tetragonal Co1 Ni4 Pt4 in I4/mmm
functional: PBEsol
bulk modulus: 242 GPa